Calculated properties

At the DFT (PBEsol) level, the fcc Cu(111)/N (3 atoms/nm²)/fcc Cu(111) interface (listed from the bottom up, close-packed rows parallel, the two leads aligned) (remark: the same calculation in r2SCAN missed its lab check; an idealized interface) shows a W_sep at the weakest cut of 3.02 J/m².

At the DFT (r2SCAN) level, the Σ3 (111̄)/(1̄1̄5)[11̄0] ATGB of CsCl-type RuAl (remark: not checked against measurements) shows a W_sep of 4.33 J/m².

At the RPBE level, the Σ29(730)[001] symmetric tilt GB in fcc Al (remark: not checked against measurements) shows a W_sep of 1.35 J/m².

At the RPBE level, the Σ37 (750)[001] symmetric tilt grain boundary in bcc Mo (remark: not checked against measurements) shows a W_sep of 4.10 J/m².

According to RPBE, the Σ39 (752)[-111] symmetric tilt grain boundary in bcc W (remark: not checked against measurements) has a W_sep of 4.20 J/m².

According to DFT (PBEsol), the S-intercalated hcp Ru(0001) / hcp Ru(0001) junction at 12.3 S atoms per nm² (listed from the bottom up, close-packed rows parallel) (remark: the same calculation in r2SCAN missed its lab check; an idealized interface) has a W_sep at the weakest cut of 0.99 J/m².

At the DFT (r2SCAN) level, the Σ87 (11 -7 2)[11-2] symmetric tilt grain boundary in bcc Ta (remark: not checked against measurements; may depend on the cell's size) shows a W_sep of 4.08 J/m².

According to RPBE, the β-Sn symmetric tilt GB (rotation axis [11̄0], GB plane (111)) (remark: not checked against measurements) has a W_sep of 0.52 J/m².

At the DFT (r2SCAN) level, the Σ3 (774)/(558)[1-10] asymmetric tilt grain boundary in bcc Nb (remark: not checked against measurements; the work of separation may be too high; may not be converged; may depend on the cell's size) shows a W_sep of 3.80 J/m².

According to DFT (r2SCAN), the Σ21(42̄1) STGB (tilt axis [112̄]) in fcc-Au (remark: not checked against measurements) has a W_sep of 1.78 J/m².

At the DFT (PBEsol) level, the L12 Al3Sc(111) / 11.5 C atoms per nm² / L12 Al3Sc(111) junction (listed from the bottom up, close-packed rows parallel, the two leads aligned) (remark: the same calculation in r2SCAN missed its lab check; an idealized interface) shows a W_sep at the weakest cut of 2.46 J/m².

At the RPBE level, the Σ = 3 [11̄0] (111̄)//(1̄1̄5) asymmetrical tilt boundary in NaCl-type TiC (remark: not checked against measurements) shows a W_sep of 3.52 J/m².

According to DFT (PBEsol), the fcc Ir(111)/Cl (3.5 atoms/nm²)/fcc Ir(111) interface (listed from the bottom up, close-packed rows parallel, the two leads twinned) (remark: the same calculation in r2SCAN missed its lab check; an idealized interface) has a W_sep at the weakest cut of 3.12 J/m².

At the RPBE level, the Σ11 [11̄0] asymmetric tilt boundary with (995)/(3̄ 3̄ 13) boundary planes in FCC Rh (remark: not checked against measurements; a lower structure may exist; the work of separation may be too high; may not be converged; may depend on the cell's size) shows a W_sep of 3.28 J/m².

According to DFT (r2SCAN), the (314̄4) twin boundary of WC (WC structure) (remark: not checked against measurements) has a W_sep of 4.50 J/m².

According to DFT (PBEsol), the Σ11 (332)[1-10] symmetric tilt grain boundary in rock-salt TiN (remark: not checked against measurements) has a W_sep of 3.74 J/m².

At the RPBE level, the Σ11 (332)[1-10] symmetric tilt grain boundary in CsCl-type NiAl (remark: not checked against measurements) shows a W_sep of 2.70 J/m².

According to DFT (PBEsol), the Σ67 (337)[1-10] symmetric tilt grain boundary in fluorite CoSi2 (remark: not checked against measurements; may include another fault beside the boundary; a lower structure may exist; may depend on the cell's size) has a W_sep of 3.43 J/m².

According to DFT (PBEsol), the Σ29 (520)[001] symmetric tilt grain boundary in diamond-cubic C (remark: not checked against measurements) has a W_sep of 8.46 J/m².

According to RPBE, the coincidence interface of Si-terminated CoSi2(111) with N-terminated wurtzite AlN(000-1) (matched at 9:13 surface cells, rotated by 13.9°, AlN strained by 0.7% and 0.7%) (remark: the same calculation in r2SCAN missed its lab check; an idealized interface) has a W_sep (each side retains its interfacial atoms) of 2.67 J/m².

At the DFT (r2SCAN) level, the [11̄0] symmetric tilt grain boundary with (116) boundary plane in C11b MoSi₂ (remark: not checked against measurements) shows a W_sep of 3.97 J/m².

According to DFT (PBEsol), the Σ11 (332)[1-10] symmetric tilt grain boundary in diamond-cubic Si (remark: not checked against measurements; may depend on the cell's size) has a W_sep of 2.87 J/m².

According to RPBE, a (314̄1) twin boundary in TiB₂ with the AlB₂ structure (remark: not checked against measurements) has a W_sep of 4.22 J/m².

According to DFT (r2SCAN), fcc silver bicrystal with a Σ5 (310) symmetric tilt boundary, common axis [001] (remark: not checked against measurements) has a W_sep of 1.64 J/m².